Simulation summary

Within PBE, a nanosheet of ordered GeSe0.5S0.5 is found to have a mean distance to the closest neighbouring atom of 2.463 Å, a height difference Δz between the highest and lowest atoms of 2.574 Å, a cell length a of 5.771 Å, a lattice parameter b of 5.779 Å, an average distance from Se to its 3 nearest neighbors of 2.621 Å and an average distance from S to its 3 nearest neighbors of 2.468 Å. Within PBEsol, the (001) face of rock-salt hafnium nitride [#225] (6.7 Å thick layer) is found to have a mean distance to the closest neighbouring atom of 2.190 Å, a distance between the top and bottom atomic planes of the slab of 4.670 Å and a min. internuclear distance of 2.126 Å. The (11-20) face of ordered Ga0.5Al0.5As0.5Sb0.5 [#156] (6.3 Å thick layer) was studied in PBE, where its mean distance to the closest neighbouring atom equals 2.524 Å, its distance between the top and bottom atomic planes of the slab equals 4.909 Å and its min. internuclear distance equals 2.445 Å. Within PBE, the (10-10) surface of delta′-NbN [P63/mmc] (7.7 Å film) is found to have a mean distance to the closest neighbouring atom of 2.156 Å, a distance between the top and bottom atomic planes of the slab of 6.451 Å and a min. internuclear distance of 2.128 Å. The (101) face of Ni2TlS2 [#139] (3.6 Å thick layer) was studied in r2SCAN, where its mean distance to the closest neighbouring atom equals 2.324 Å, its distance between the top and bottom atomic planes of the slab equals 2.443 Å and its min. internuclear distance equals 2.090 Å. A nanosheet of Pb4S3O was studied in PBE, where its mean distance to the closest neighbouring atom equals 2.612 Å, its height difference Δz between the highest and lowest atoms equals 2.433 Å, its cell length a equals 6.852 Å, its average distance from O to its 4 nearest neighbors equals 2.506 Å and its average distance from S to its 4 nearest neighbors equals 2.787 Å. Within PBE+D3(BJ), a sheet of PtTe [R-3m] (3 layers) is found to have a mean distance to the closest neighbouring atom of 2.605 Å, a height difference Δz between the highest and lowest atoms of 17.12 Å and a mean interlayer distance of 6.570 Å. The (100) face of TaV [#65] (4.8 Å thick layer) was studied in PBE, where its mean distance to the closest neighbouring atom equals 2.598 Å, its distance between the top and bottom atomic planes of the slab equals 2.930 Å and its min. internuclear distance equals 2.559 Å. A (11-20) slab of tantalum nitride (ca. 10 Å thick, outermost tantalum exchanged for vanadium) was studied in PBE, where its mean distance to the closest neighbouring atom equals 2.136 Å, its height difference Δz between the highest and lowest atoms equals 8.439 Å and its shortest interatomic distance between a substituted site and the remainder of the film equals 1.975 Å. Within PBE, the (11-20) face of SiPb [#186] (6.6 Å thick layer) is found to have a mean distance to the closest neighbouring atom of 2.734 Å, a distance between the top and bottom atomic planes of the slab of 5.075 Å and a min. internuclear distance of 2.724 Å. Within PBEsol, the (11-20) face of Sm-type lithium (7.7 Å thick layer) is found to have a mean distance to the closest neighbouring atom of 2.974 Å, a distance between the top and bottom atomic planes of the slab of 6.408 Å and a min. internuclear distance of 2.955 Å. The (11-20) surface of KNdTe2 [R-3m] (4.6 Å film) was studied in PBEsol, where its mean distance to the closest neighbouring atom equals 3.111 Å, its distance between the top and bottom atomic planes of the slab equals 2.541 Å and its min. internuclear distance equals 2.990 Å. Within PBEsol, the (11-20) face of PbSnSTe [#160] (4.3 Å thick layer) is found to have a mean distance to the closest neighbouring atom of 2.716 Å, a distance between the top and bottom atomic planes of the slab of 2.171 Å and a min. internuclear distance of 2.603 Å. The (110) face of MnCo2Pd [#99] (7.8 Å thick layer) was studied in PBE, where its mean distance to the closest neighbouring atom equals 2.449 Å, its distance between the top and bottom atomic planes of the slab equals 6.195 Å and its min. internuclear distance equals 2.285 Å. The (111) face of iron [#225] (5.9 Å thick layer) was studied in PBEsol (remark: doubtful), where its mean distance to the closest neighbouring atom equals 2.353 Å, its distance between the top and bottom atomic planes of the slab equals 3.799 Å and its min. internuclear distance equals 2.353 Å. Within rev-vdW-DF2, a sheet of graphite (C) [P63/mmc] (1 layer) is found to have a mean distance to the closest neighbouring atom of 1.423 Å, a height difference Δz between the highest and lowest atoms of 0.000 Å and a cell length a of 2.465 Å.